| Crystal | Symmetry | System | Functional | Remark | Formation energy per atom [eV atom⁻¹] |
|---|---|---|---|---|---|
| MoWSe4 | - | two-dimensional crystal | PBE | - | -0.63 |
| orthorhombic CoGe2 | Cmce, No. 64 | - | MACE-MPA-0 (machine-learned potential) | - | -0.17 |
| trigonal MgCdZnTe3 | P3m1, No. 156 | - | MACE-MPA-0 (machine-learned potential) | - | -0.43 |
| trigonal Hg2SSe | P3m1, No. 156 | - | SevenNet-0 (machine-learned potential) | - | -0.16 |
| trigonal TlAlPAs | P3m1, No. 156 | - | PBE+D3(BJ) | doubtful: it includes the strain energy of another functional's geometry | -0.07 |
| monoclinic InAl3N4 | Pm, No. 6 | - | WC | doubtful: it includes the strain energy of another functional's geometry | -1.04 |
| monoclinic Sc5AlN6 | C2/m, No. 12 | - | PBE | doubtful: it includes the strain energy of another functional's geometry | -1.82 |
| Ti4MoN5 | R-3m | - | PET-OMat-S (machine-learned potential) | - | -1.47 |
| monoclinic CoNi3Ge2Si2 | Pm, No. 6 | - | SevenNet-l3i5 (machine-learned potential) | - | -0.41 |
| rhombohedral BaMn4O8 | R-3m, No. 166 | - | WC | - | -2.16 |
| trigonal Ti2NbCP2 | P3m1, No. 156 | - | PBEsol | - | -0.93 |
| cubic Fe7Co | Im-3m, No. 229 | - | PBEsol | - | -0.01 |